With r2SCAN+rVV10, we obtain for Si2H6 adsorbed on amorphous HfO2 with 6.7 OH per nm² (coverage 0.84 per nm², intact) (remark: one small patch, and a learned potential made the glass) a substrate deformation energy E_def,sub of 0.02 eV, an adsorbate strain energy (distortion/interaction analysis) of 0.01 eV, an E_int between the deformed adsorbate and surface of -0.63 eV and a nonlocal dispersion contribution to the adsorption energy of -0.36 eV.
Calculations on Y-doped wurtzite Ga0.75Sc0.25N with Y on 8.33% of cation sites (fully relaxed Ga32Sc12Y4N48 supercell, one special quasi-random structure) with r2SCAN+rVV10 (remark: not checked against measurements) yield a longitudinal sound velocity v33^D of 6.96 km s⁻¹.